{"compound": "C15 TaCo2", "space_group": "Fd-3m", "system": "Mo substituting for Ta, 25% Mo", "method": "DFT (r2SCAN)", "remark": "doubtful", "M_tot per cell [μB]": 13.28}
{"compound": "Nb2ScLaO8", "space_group": "I-4, No. 82", "system": "neutral native O interstitial, 24-atom supercell", "method": "DFT-PBE", "M_tot per cell [μB]": 2, "largest atomic spin magnetic moment [μB]": 0.677}